Simulation summary

the gas-phase reaction B(OiPr)3 + NH3 → B(NH2)(OiPr)2 + iPrOH
functional: transition-state theory on CCSD(T)//PBE0-D3(BJ)
remark: not checked against measurements; the barrier from the reactants' complex may be much higher
log10 of the rate per molecule in s⁻¹ under 100 Pa of the co-reactant (200 °C): -10.5
log10 of the rate per molecule in s⁻¹ under 100 Pa of the co-reactant (300 °C): -8.3
log10 of the rate per molecule in s⁻¹ under 100 Pa of the co-reactant (400 °C): -6.7